crystal & space group & system & functional & remark & result \\
\hline
MgHf2Ni9 & P4/mmm & W substituting for Hf, 1 in 8 & LDA & doubtful: it includes the strain energy of another functional's geometry & energy of substitution 1.19 eV \\
Al$_{3}$Cu$_{2}$Rh & P-3m1 & Va$_{\mathrm{Al}}^{0}$ defect (8-fold site), 36-atom simulation cell & PBEsol & - & average DOS within approximately ±0.4 eV of the Fermi level 0.264 states/eV per atom \\
Hf4GaC3 & P63/mmc & - & PBEsol & - & average DOS within approximately ±0.4 eV of the Fermi level 0.201 states/eV per atom \\
Pd$_{3}$V$_{2}$(001) surface & Cmcm & 6.5 Å thick & MS-B86bl & - & magnetic moment 0.89 μB per atom \\
Al$_{3}$MoTi$_{2}$(100) surface & Cmmm & 4.1 Å thick & r2SCAN & - & average nearest-neighbour interatomic distance 2.618 Å; geometric slab thickness excluding atomic radii 2.281 Å; closest atom–atom distance 2.551 Å \\
Sr$_{4}$SiGeO$_{8}$ & Pc & - & rigid-ion Morse (force field) & - & bulk modulus 71 GPa \\
SnAu$_{5}$Ag$_{3}$ & Imm2 & - & PET-OMAD-S (machine-learned potential) & - & V/N 17.5 Å^3/atom \\
Y$_{3}$LaO$_{6}$ & Cm & - & HSE06 & - & V/N 14.2 Å^3/atom \\
Al$_{5}$Ni$_{4}$Ta & P4/mmm & - & HISS+SOC & - & average DOS within approximately ±0.2 eV of the Fermi level 0.254 states/eV per atom \\
GeSi4O10 & F222 & neutral Si vacancy, 30-atom cell, from the pure elements & MACE-MPA-0 (machine-learned potential) & - & formation enthalpy 13.29 eV \\
Hf3TiS4Se4 & P-3m1 & - & rVV10 & - & average DOS within approximately ±0.4 eV of the Fermi level 0.197 states/eV per atom \\
AgCsC$_{2}$ & P4$_{2}$/mmc & As$_{\mathrm{C}}$ defect, 1/16 substitution & r2SCAN+D3(BJ) & - & calculated largest E$_{g}$ near the Fermi energy 1.718 eV; calculated HOMO-LUMO energy gap ΔE$_{HL}$ 0.318 eV \\
GaZnFe$_{4}$(100) surface & C2/m & 14.0 Å thick & HSE06 & - & magnetic moment 1.80 μB per atom \\
Al$_{3}$Ti & I4/mmm & - & PBEsol & - & average DOS within approximately ±0.4 eV of the Fermi level 0.382 states/eV per atom \\
RhSr$_{2}$ & Fm-3m & - & r2SCAN & - & V/N 32.2 Å^3/atom \\
ScLaO$_{3}$(11-20) surface & P-6m2 & 14.8 Å thick & HISS & - & VBM depth below vacuum 6.21 eV \\
V$_{2}$TiTaSi$_{2}$ & P4mm & - & LAK & doubtful: it includes the strain energy of another functional's geometry & ΔE$_{mix}$ vs. P4/nmm TaVSi and P4/nmm TiVSi -18.39 meV per atom \\
RbScS2 & R-3m & (11-20) surface, 7.6 Å film & PET-OMat-S (machine-learned potential) & - & γ$_{surf}$ 0.38 J m⁻² \\
CrKS$_{2}$(11-20) surface & P-3m1 & 3.6 Å thick & PBEsol & - & magnetic moment 0.75 μB per atom \\
Ga$_{3}$BN$_{2}$P$_{2}$ & P3m1 & Va$_{\mathrm{N}}^{0}$ defect (next to 4 Ga), supercell size: 32 atoms, reference: pure elements & HSE06 & doubtful: it includes the strain energy of another functional's geometry & formation enthalpy 2.51 eV \\
Ag$_{4}$Sc(110) surface & I4/m & 9.2 Å thick & PBEsol & - & average DOS within approximately ±0.2 eV of the Fermi level 0.592 states/eV per atom \\
BeMg$_{3}$Po$_{4}$ & P-43m & - & PBEsol & - & hole effective mass m$_{h}$* harmonically averaged over directions 0.216 mₑ; Hill-averaged shear modulus G$_{H}$ 12.56 GPa; modulus of elasticity (Hill average) 33.69 GPa; max. Γ phonon freq. (computed cell) 382.0 1/cm; ΔE$_{mix}$ vs. F-43m BePo and F-43m MgPo 31.36 meV per atom; Poisson's ratio from the Hill-averaged bulk and shear moduli 0.341 \\
AlGa$_{2}$CrO$_{6}$ & R3 & Sn$_{\mathrm{Cr}}$ defect, 1/4 substitution & PBEsol & doubtful: the moment doesn't fit the electron count, so bands are partly filled on this k-mesh & total magnetization of the cell 9.482 Bohr magnetons; maximum local spin moment 2.613 Bohr magnetons \\
AgGe2As3 & Cc & - & r2SCAN & - & formation energy from the elements 0.01 eV per atom \\